Computed values

crystal	space group	method	Drude plasma frequency [eV]	r.m.s. Fermi speed [×10⁵ m/s]	figure of merit ρ0λ [×10⁻¹⁶ Ω m²]	ωp,min [eV]	largest principal plasma frequency [eV]	ρλ product along the best axis [×10⁻¹⁶ Ω m²]
AuLa3N	P4/mbm, tetragonal	r2SCAN+rVV10	3.54	4.04	16.7	3.15	4.21	12.1